When CaB2Se4 in I4/m (on the lattice of CaB2S4) is calculated with rVV10, the effective mass of electrons is 0.81 mₑ.

When Al2YLaO6 in P4/mmm is calculated with mBEEF, the effective mass of electrons is 0.60 mₑ.

We ran PBEsol on Sr2Ca2Sb2S in I4/mmm (+2.25% shear strain between [001] and [110]) and found that its effective mass of electrons is 0.24 mₑ.

We ran LAK on LiCa2AgCl6 in R3 (at 1 GPa) and found that its effective mass of electrons is 0.51 mₑ.

When Zr2PbBaO6 in Amm2 (lattice fixed to that of BaPbTi2O6) is calculated with PBEsol (remark: doubtful), the effective mass of electrons is 0.76 mₑ.

We ran r2SCAN on AlGa3N4 in Amm2 (on the lattice of AlIn3N4) and found that its effective mass of electrons is 0.12 mₑ.

We ran rVV10 on C4H8N10O8 in P-1 (remark: doubtful) and found that its effective mass of electrons is 4.46 mₑ.

When Zn5MgS5Se in P3m1 is calculated with PBEsol, the effective mass of electrons is 0.16 mₑ.

We ran r2SCAN on In2Mg2O5 in P6_3/mmc and found that its effective mass of electrons is 0.28 mₑ.

When MgBe4Te5 in I-4m2 (lattice fixed to that of Be4CdTe5) is calculated with PBEsol, the effective mass of electrons is 0.37 mₑ.

We ran r2SCAN on CrO in P42/mmc (-2.4% biaxial strain in the (001) plane) and found that its effective mass of electrons is 0.86 mₑ.

We ran vdW-DF-cx on CdP2 in Pna2_1 (at p = 2 GPa) and found that its effective mass of electrons is 0.49 mₑ.

When Bi2NiRuTi2 in I-42d (+0.8% (001) biaxial strain) is calculated with r2SCAN, the effective mass of electrons is 0.94 mₑ.

When Bi2Si3O9 in P63/m (at 8 GPa) is calculated with HLE17, the effective mass of electrons is 1.08 mₑ.

When C20H16 in P-1 (at p = 3 GPa) is calculated with HISS (remark: doubtful), the effective mass of electrons is 2.99 mₑ.

When Br3F in Cmc2_1 is calculated with rev-vdW-DF2, the effective mass of electrons is 0.57 mₑ.

We ran PBEsol on HfY2MgO6 in R3 and found that its effective mass of electrons is 0.54 mₑ.

When CsAgO2 in Pmmm is calculated with LDA (VWN), the effective mass of electrons is 0.87 mₑ.

When Ag2BaSiS3Se in Cmm2 is calculated with mBEEF, the effective mass of electrons is 0.25 mₑ.

When Al7Sb5As2 in R3m (+2% (0001) biaxial strain) is calculated with TASK, the effective mass of electrons is 0.25 mₑ.

We ran HSE06 on MgNa2H4 in I4/mmm (remark: doubtful) and found that its effective mass of electrons is 0.58 mₑ.

When AlKSeTe in P222_1 is calculated with r2SCAN, the effective mass of electrons is 0.28 mₑ.

When monoclinic Ga2S3 in Cc (+2.25% shear strain between [001] and [010]) is calculated with LDA, the effective mass of electrons is 0.25 mₑ.

When Cd2Mg4S5Se in P3m1 (+3% shear strain between [11-20] and [0001]) is calculated with HSE06, the effective mass of electrons is 0.26 mₑ.